We ran the study of a defect (r²SCAN, against HSE06's band edges) on Cu_i in orthorhombic Y2W3O12 and found that its interstitial incorporation energy of copper from its elemental phase, with the Fermi level at the centre of the band gap is 0.62 eV.